First-principles data

Tl2HF, sheet by PET-MAD-S 1.6 (machine-learned potential) (remark: doubtful: the cell and its end members may not have kept one structure) -> alloy formation energy referenced to the corresponding TlF and TlH sheets 26.70 meV per atom